Calculations on migration of the Fe interstitial in HfC (space group Fm-3m, no. 225) with r2SCAN yield a net atomic charge of Fe from Bader analysis, lowest-energy state of 0.43 e, a Fe magnetic moment in the lowest-energy configuration of 2.07 μB, a defect relaxation volume in the ground state of 17.5 Å³, a closest Fe-C contact in the lowest-energy structure of 1.96 Å and a closest Fe-Hf contact in the lowest-energy structure of 2.34 Å.
With r2SCAN, we obtain for vacancy-mediated migration of Fe in TaSi2 (space group P6222, no. 180) (substitutional on the Ta site, paired with V_Ta) a net Bader charge of the Fe atom in the transition state of 0.15 e, a magnetic moment of Fe at the transition state of 1.89 μB, a relaxation volume at the saddle point of -2.1 Å³, a closest Fe-Si contact in the saddle-point configuration of 2.42 Å and a closest Fe-Ta contact in the saddle-point configuration of 3.10 Å.